Calculated properties

SiH(NMe2)3 adsorbed on hydroxylated β-Ga2O3(010), with 5.8 terminal OH and 5.8 bridging OH per nm², intact molecule, surface coverage 0.73 nm^-2 | r2SCAN+rVV10 | shortest hydrogen bond (O-H···N, from the surface's H to the acceptor): 1.80 Å | largest change in Si-N bond length on adsorption: 0.026 Å | largest change in C-N bond length on adsorption: 0.013 Å